Simulation summary

Ti substituting for La (site 2 of 2) in cubic La2O3 in Ia-3 (1 in 16) was studied in DFT-PBE, where its net spin magnetic moment per cell equals 1 μB and its highest spin magnetic moment among all atomic sites equals 0.771 μB. Within DFT-PBEsol, a neutral N vacancy (site 2 of 3) in Al5GaN6 in P31m (36-atom cell) is found to have a net spin magnetic moment per cell of 0.998 μB and a highest spin magnetic moment among all atomic sites of 0.041 μB. A C_N center in yttrium indium nitride YInN₂ in R3̄m (1 in 14) was studied in DFT-PBEsol, where its net spin magnetic moment per cell equals 0.998 μB and its highest spin magnetic moment among all atomic sites equals 0.242 μB. Within DFT-PBEsol, a Ge_N center (site 1 of 2) in beta-Si₃N₄ (1 in 16) (remark: doubtful) is found to have a net spin magnetic moment per cell of 0.500 μB and a highest spin magnetic moment among all atomic sites of 0.085 μB.